Task: estimate the r2SCAN+rVV10 result for Pb15NbTe24 [P1].
Answer: magnetic moment 0.03 μB per atom